Computed values

crystal & case & functional & remark & adsorption energy before reaction (negative if bound) [eV] & reaction energy (from the separated reactants to the separated products) [eV] & reaction energy (from the separated reactants to the separated products, at the best site found) [eV] & reaction energy (from the separated reactants to the adsorbed products, before desorption) [eV] & desorption energy of the gaseous product [eV] \\
\hline
α-cristobalite SiO2(101) terminated by 4.9 non-geminal single silanol groups per nm² & reaction O-H* + Sb(OEt)3 → O-Sb(OEt)2* + EtOH (first ligand exchange), A = 1.63 nm² per surface cell & RPBE//r²SCAN+rVV10 & not checked against measurements & 0.03 & -0.13 & -0.19 & -0.17 & 0.04 \\